r2SCAN+rVV10 gives HfSn<sub>3</sub>O<sub>8</sub> [I-42m] (at 5 GPa) an effective mass of electrons of 0.26 m_e.

PBEsol gives Mg<sub>2</sub>CdCaSe<sub>4</sub> [Cm] an effective mass of electrons of 0.19 m_e.

LDA predicts that CsYCdSe<sub>3</sub> [Cmcm] (remark: doubtful) has an effective mass of electrons of 0.53 m_e.

WC predicts that HfZrGe<sub>2</sub>O<sub>8</sub> [I-4] has an effective mass of electrons of 0.79 m_e.

PBE predicts that lithium strontium hexafluoroaluminate (LiSrAlF<sub>6</sub>) [P-31c] (on the lattice of LiCaAlF6) has an effective mass of electrons of 0.56 m_e.

PBE gives MgZn<sub>5</sub>O<sub>6</sub> [Cm] (-1.5% biaxial strain in the (001) plane) an effective mass of electrons of 0.19 m_e.

PBE gives Ba2LaNbS6 [C2/m] (+1.6% biaxial strain in the (001) plane, other dimensions held) an effective mass of electrons of 0.52 m_e.

PBE gives matlockite-type BaFI (-0.75% uniaxial strain along [110]) an effective mass of electrons of 0.53 m_e.

GLLB-SC gives InAl<sub>3</sub>Sb<sub>4</sub> [Amm2] (+2% uniaxial strain along [001]) (remark: doubtful) an effective mass of electrons of 0.16 m_e.

As measured, unstrained SiC (alpha, wurtzite, P63mc) has an electron mass of 0.6 m_e (300 K). PBEsol predicts that 19H-carborundum (+0.75% biaxial strain in the (11-20) plane) has an effective mass of electrons of 0.41 m_e.

LAK gives KYHf<sub>2</sub>O<sub>6</sub> [Amm2] an effective mass of electrons of 1.16 m_e.

PBE gives Ca<sub>3</sub>PF<sub>3</sub> [Pm-3m] an effective mass of electrons of 0.65 m_e.

mBJ predicts that MgCdZn<sub>2</sub>S<sub>4</sub> [P3m1] has an effective mass of electrons of 0.30 m_e.

r2SCAN predicts that TaPO5 [C2/c] (on the lattice of VPO5) has an effective mass of electrons of 0.90 m_e.

rev-vdW-DF2 predicts that Pb<sub>4</sub>S<sub>2</sub>SeTe [Pm] has an effective mass of electrons of 0.38 m_e.

PBEsol gives YAl<sub>4</sub>GaN<sub>6</sub> [P3m1] an effective mass of electrons of 0.32 m_e.